Ca2Zn2In intermetallic in P4/mbm, neutral O interstitial defect (O(i)), 30-atom simulation cell, with respect to the elemental phases by r²SCAN+D4 (remark: doubtful: a label or description may not fit the structure that was computed) -> defect formation energy -3.79 eV